Calculated properties

According to DFT-r2SCAN, a sheet of CdCl2 has an ionization energy of 8.37 eV.